Simulation summary

LiTe₂TlZn [C2/m]
functional: r²SCAN + spin-orbit coupling
valence spin splitting: 0.00 meV
valence spin splitting coefficient α: 0.00 eV Å
conduction spin splitting: 0.00 meV
conduction spin splitting coefficient α: 0.00 eV Å

Rb2AgSc3F12 [R-3m]
functional: r²SCAN + spin-orbit coupling
valence spin splitting: 0.00 meV
valence spin splitting coefficient α: 0.00 eV Å
conduction spin splitting: 0.00 meV
conduction spin splitting coefficient α: 0.00 eV Å

CaS₂Se₂Y₂ [P2/m]
functional: r²SCAN + spin-orbit coupling
valence spin splitting: 0.00 meV
valence spin splitting coefficient α: 0.00 eV Å
conduction spin splitting: 0.00 meV
conduction spin splitting coefficient α: 0.00 eV Å

CaMg₃₀O₃₂Zn [P4/mmm]
functional: r²SCAN + spin-orbit coupling
valence spin splitting: 0.00 meV
valence spin splitting coefficient α: 0.00 eV Å
conduction spin splitting: 0.00 meV
conduction spin splitting coefficient α: 0.00 eV Å

LiPaN2 [I41/amd]
functional: r²SCAN + spin-orbit coupling
valence spin splitting: 0.00 meV
valence spin splitting coefficient α: 0.00 eV Å
conduction spin splitting: 0.00 meV
conduction spin splitting coefficient α: 0.00 eV Å

PRbSn [P6₃mc]
functional: r²SCAN + spin-orbit coupling
valence spin splitting: 10 meV
valence spin splitting coefficient α: 0.13 eV Å
conduction spin splitting: 5 meV
conduction spin splitting coefficient α: 0.37 eV Å

CrFLaO₄ [C2/m]
functional: r²SCAN + spin-orbit coupling
valence spin splitting: 0.00 meV
valence spin splitting coefficient α: 0.00 eV Å
conduction spin splitting: 0.00 meV
conduction spin splitting coefficient α: 0.00 eV Å

Zr3TiSe8 [R-3m]
functional: r²SCAN + spin-orbit coupling
valence spin splitting: 0.00 meV
valence spin splitting coefficient α: 0.00 eV Å
conduction spin splitting: 0.00 meV
conduction spin splitting coefficient α: 0.00 eV Å

PbCuScS3 [Cmcm]
functional: r²SCAN + spin-orbit coupling
valence spin splitting: 0.00 meV
valence spin splitting coefficient α: 0.00 eV Å
conduction spin splitting: 0.00 meV
conduction spin splitting coefficient α: 0.00 eV Å

C3H16F7N [P63]
functional: r²SCAN + spin-orbit coupling
valence spin splitting: 2 meV
conduction spin splitting: 0.00 meV

C₈H₅F [P2₁]
functional: r²SCAN + spin-orbit coupling
valence spin splitting: 0.00 meV
conduction spin splitting: 0.00 meV

Rb2CaF4 [I4/mmm]
functional: r²SCAN + spin-orbit coupling
valence spin splitting: 0.00 meV
valence spin splitting coefficient α: 0.00 eV Å
conduction spin splitting: 0.00 meV
conduction spin splitting coefficient α: 0.00 eV Å

Ba3AlS4Cl [Pnma]
functional: r²SCAN + spin-orbit coupling
valence spin splitting: 0.00 meV
valence spin splitting coefficient α: 0.00 eV Å
conduction spin splitting: 0.00 meV
conduction spin splitting coefficient α: 0.00 eV Å

AcBO3 [Pnma]
functional: r²SCAN + spin-orbit coupling
valence spin splitting: 0.00 meV
valence spin splitting coefficient α: 0.00 eV Å
conduction spin splitting: 0.00 meV
conduction spin splitting coefficient α: 0.00 eV Å

CrN₂ [P6₃/mmc]
functional: r²SCAN + spin-orbit coupling
valence spin splitting: 0.00 meV
valence spin splitting coefficient α: 0.00 eV Å
conduction spin splitting: 0.00 meV
conduction spin splitting coefficient α: 0.00 eV Å

BiCuS₃ [Pnma]
functional: r²SCAN + spin-orbit coupling
valence spin splitting: 0.00 meV
valence spin splitting coefficient α: 0.00 eV Å
conduction spin splitting: 0.00 meV
conduction spin splitting coefficient α: 0.00 eV Å

Ba₃CeHf₂O₉ [P3̄m1]
functional: r²SCAN + spin-orbit coupling
valence spin splitting: 0.00 meV
valence spin splitting coefficient α: 0.00 eV Å
conduction spin splitting: 0.00 meV
conduction spin splitting coefficient α: 0.00 eV Å

Al₂As₆Ba₅ [Pbam]
functional: r²SCAN + spin-orbit coupling
valence spin splitting: 0.00 meV
valence spin splitting coefficient α: 0.00 eV Å
conduction spin splitting: 0.00 meV
conduction spin splitting coefficient α: 0.00 eV Å

AsBa₆Br₃Rh₂ [C2/m]
functional: r²SCAN + spin-orbit coupling
valence spin splitting: 0.00 meV
valence spin splitting coefficient α: 0.00 eV Å
conduction spin splitting: 0.00 meV
conduction spin splitting coefficient α: 0.00 eV Å

AuInS2 [Ibam]
functional: r²SCAN + spin-orbit coupling
valence spin splitting: 0.00 meV
valence spin splitting coefficient α: 0.00 eV Å
conduction spin splitting: 0.00 meV
conduction spin splitting coefficient α: 0.00 eV Å

Cl₈LiTlY₂ [P2/m]
functional: r²SCAN + spin-orbit coupling
valence spin splitting: 0.00 meV
valence spin splitting coefficient α: 0.00 eV Å
conduction spin splitting: 0.00 meV
conduction spin splitting coefficient α: 0.00 eV Å

K2LiTe2 [C2/m]
functional: r²SCAN + spin-orbit coupling
valence spin splitting: 0.00 meV
valence spin splitting coefficient α: 0.00 eV Å
conduction spin splitting: 0.00 meV
conduction spin splitting coefficient α: 0.00 eV Å

Fr₆NiO₈Si₂ [P1̄]
functional: r²SCAN + spin-orbit coupling
valence spin splitting: 0.00 meV
valence spin splitting coefficient α: 0.00 eV Å
conduction spin splitting: 0.00 meV
conduction spin splitting coefficient α: 0.00 eV Å

Li(NH3)I [Cmc21]
functional: r²SCAN + spin-orbit coupling
valence spin splitting: 0.00 meV
valence spin splitting coefficient α: 0.11 eV Å
conduction spin splitting: 0.00 meV